{"formula": "CdZn4Se2Te3", "sg": "R3m", "case": "(11-20) surface, 6.3 Å film", "xc": "GGA-PBEsol", "electron affinity [eV]": 3.73}